We ran SCAN on NaLiTaNbO6 (R3) (remark: doubtful: it includes the strain energy of another functional's geometry) and found that its excess enthalpy over a mechanical mixture of R3 NaLiTa2O6 and R3 NaLiNb2O6 is 1.006 meV per atom.